Simulation summary

monoclinic LaNbO$_4$ | r2SCAN+rVV10 | net moment 0.00 μB per atom
O$_3$Ta$_2$Ti (space group P4/mmm) | r2SCAN | net moment 0.00 μB per atom
Ag$_5$F$_{13}$Hf$_2$ (space group C2/m) | r2SCAN+rVV10 | net moment 0.00 μB per atom
Al$_2$P$_4$SnZn (space group I$\bar{4}$) | r2SCAN | net moment 0.00 μB per atom
HSeTi$_2$ (space group P4/nmm) | r2SCAN+rVV10 | net moment 0.00 μB per atom
NaO$_8$ReSrW (space group I$\bar{4}$) | r2SCAN | net moment 0.00 μB per atom
Al$_2$Co$_3$Ir$_3$ (space group P4/mmm) | r2SCAN | net moment 0.85 μB per atom
Ni7AlP (space group Pmmm) | LDA | net moment 0.00 μB per atom
Al$_5$BiMg$_3$Te$_9$ (space group Pm) | r2SCAN+rVV10 | net moment 0.00 μB per atom
Rb3K3Sn2O3I4 (space group P-3m1) | r2SCAN+rVV10 | net moment 0.00 μB per atom
BaCo$_6$Fe$_6$Sn$_6$ (space group P$\bar{3}$) | r2SCAN | net moment 1.43 μB per atom
F$_2$O$_4$PaTa (space group Pnma) | r2SCAN+rVV10 | net moment 0.00 μB per atom
Be$_{11}$CrSe$_{12}$ (space group Fdd2) | r2SCANh (remark: the magnetic order is undecided) | net moment 0.17 μB per atom
Tm(HCO$_2$)$_3$ (space group R3m) | r2SCAN+rVV10 (remark: 4f moments left out) | net moment 0.00 μB per atom
AsGaO$_3$ (space group P$\bar{1}$) | r2SCAN+rVV10 | net moment 0.00 μB per atom
Au$_2$Nb$_2$ReRu (space group Pmma) | PBEsol | net moment 0.00 μB per atom
GePt$_3$ (space group R$\bar{3}$) | r2SCAN | net moment 0.00 μB per atom
O$_6$Sn$_3$W (space group R$\bar{3}$m) | r2SCAN | net moment 0.00 μB per atom
AlC$_2$GaN$_2$Si$_2$ (space group Pm) | r2SCAN | net moment 0.00 μB per atom
NaO$_4$Ti$_5$ (space group P6$_3$/mmc) | r2SCAN+rVV10 (remark: the magnetic order is undecided) | net moment 0.10 μB per atom
LaMg$_2$Si$_2$ (space group P4/mmm) | r2SCAN | net moment 0.00 μB per atom
FeNi$_2$S$_3$ (space group Imm2) | r2SCAN | net moment 0.34 μB per atom
Cu2GeTeS2 (space group Imm2) | HSE06 | net moment 0.00 μB per atom
Ag$_2$O$_7$Ru$_2$ (space group Imma) | r2SCAN (remark: the magnetic order is undecided) | net moment 0.11 μB per atom
GaO$_6$TaZr (space group P321) | r2SCAN | net moment 0.00 μB per atom
MgZr8Al2Pb4N4 (space group Pm) | PBEsol | net moment 0.00 μB per atom
NbScSi$_2$ (space group P2$_1$/m) | r2SCAN | net moment 0.00 μB per atom
CsC6O3NH4 (space group P21/c) | r2SCAN | net moment 0.00 μB per atom
As$_4$GaIn$_3$Te$_4$Zn$_4$ (space group P1) | r2SCAN+rVV10 | net moment 0.00 μB per atom
CaCu$_2$Te$_2$ (space group R$\bar{3}$m) | optB86b-vdW | net moment 0.00 μB per atom
Ba$_2$LaO$_6$Ta (space group P2$_1$/c) | r2SCAN | net moment 0.00 μB per atom
KCa3Ni3Ru6P9 (space group Fmmm) | r2SCAN | net moment 0.00 μB per atom